Calculated properties

1. Gd,Ta co-doped antipolar orthorhombic Pbca Hf0.5Zr0.5O2 with 12.5% Gd and 12.5% Ta on the cation sites, zero stress, one Hf12Zr12Gd4Ta4O64 special quasirandom structure (SQS): r2SCAN+rVV10 (remark: not checked against measurements) relative energy with respect to the ferroelectric Pca2_1 phase -13.4 meV per formula unit
2. the reaction Mo(CH2CHCH2)Cp(CO)2(g) + 8 H2O(g) → Mo(s) + 10 CO(g) + 13 H2(g): rev-vdW-DF2 (remark: this method missed its lab check, putting depositions too far uphill) reaction energy without zero-point or thermal corrections 15.02 eV, reaction free energy at 200 °C with each gas at 1 bar 3.24 eV, reaction free energy at 300 °C with each gas at 1 bar 1.38 eV, reaction free energy at 400 °C with each gas at 1 bar -0.50 eV
3. SiC (P6_3mc), single-layer Shockley stacking fault, (4,2) in Zhdanov's notation, in the (0001) plane, 6H polytype, Zhdanov notation read towards the Si face, 2% biaxial tensile strain in the plane: HSE06 on r2SCAN geometries −eΔφ across the fault, going toward the cation face (φ = electrostatic potential) -0.002 eV
4. α-MoO3 (Pnma), interstitial K, chemical potentials referenced to the elemental phases: r2SCAN+rVV10 with HSE06 band edges (remark: a lower state may be missing; not converged with the cell's size; not checked against measurements) formation energy with the Fermi level at midgap -1.31 eV, equilibrium charge state for a mid-gap Fermi level 1 e
5. Cl–Si(100)(2×1) with one Si–Cl bond per dimer atom, C atom (in C6H10; bonded to 2 C, and to Si of the surface) of reacted 3-hexyne (turned into C6H10Cl (with Cl from the slab, on Si)), surface coverage 0.85 nm⁻²: r2SCAN on r2SCAN+rVV10 geometries (remark: other products may be lower) Bader atomic charge q(C) in the electronic ground state -0.49 e, q_Bader(C) with the core hole (hole charge included) -1.46 e, increase in the adsorbate's Bader electron population with the core hole (an overestimate of the charge transfer) 0.46
6. gaseous ZrCp, name: (cyclopentadienyl)zirconium: ωB97X-D3(BJ) (remark: a ground state's spin is unsure) central atom–ligand distance d(Zr–C) 2.413 Å
7. bare W(110), tetrakis(dimethylamido)hafnium adsorbed on a full inhibitor layer of N,N-dimethylaniline (bound by PhNMe2 → C8H10N* + ½ H2; 2.0 per nm²), 1.48 nm² cell: r2SCAN+rVV10 (remark: not checked against measurements) E_ads of the molecule (negative = bound) -0.91 eV
8. neutral Na atom interacting with a neutral Ru atom in vacuum, lowest state found, referenced to the free atoms: scalar-relativistic LDA (remark: not checked against measurements) V(r = 0.2 Å) 9007.3 eV, V(r = 0.25 Å) 5540.7 eV, V(r = 0.3 Å) 3605.6 eV, V(r = 0.35 Å) 2474.2 eV, V(r = 0.4 Å) 1772.8 eV, V(r = 0.45 Å) 1298.1 eV
9. α-Ti, vacancy-mediated Zr diffusion on the Ti sublattice, path: the lowest for long-range travel: RPBE E_mig 0.64 eV
10. gaseous Mo(NtBu)2Cl⁻, singlet, anion of: bis(tert-butylimido)chloromolybdenum: ωB97M-V//ωB97X-D3(BJ) singlet–triplet electronic energy gap (E_T − E_S) 0.25 eV
11. amorphous In-Ga-Zn-O (In:Ga:Zn = 4:1:1), Ga atom (bonded to 4 O; 3.66 Å from the defect) at an O vacancy holding two H (charge +2; as one H on metal and a hydroxyl; the missing O was bonded to 2 In, 1 Ga and 1 Zn; nearest metals In at 1.6 Å, Ga at 2.4 Å, In at 2.5 Å, Zn at 2.8 Å and In at 3.7 Å): DFT (r2SCAN) (remark: not checked against measurements; a learned potential made the glass; without the cell's charged background, about 0.2 eV higher per unit of positive charge; with the core hole its sign may differ) initial-state Ga 1s core-level binding energy shift relative to the Ga average in the defect-free film -0.50 eV, initial-state chemical shift of the Ga 1s XPS binding energy from the same atom's defect-free value -0.38 eV
12. reaction [Fe(H2O)6]²⁺ + CH2N5⁻ ⇌ [Fe(CH2N5)(H2O)5]⁺ + H2O in aqueous solution, ligand, in any protonation state: 5-aminotetrazolate: ωB97M-V/SMD//B3LYP-D4 with 12 explicit outer waters (remark: this method missed its lab check; the method's mean absolute error on like measurements is 1.8 log units) log10 of the complex formation constant at 25 °C 3.7, standard-state reaction Gibbs free energy (25 °C) -21.0 kJ/mol